Computed values

orthorhombic Cd2Zn3S2Se3 in Imm2, no. 44 was studied in LDA, where its hole mass (harmonic mean over directions) equals 0.227 m_e.

Within rVV10, monoclinic NbWTe4 in P2/m, no. 10 (remark: without LO-TO splitting) is found to have a highest zone-center phonon of 247 cm-1.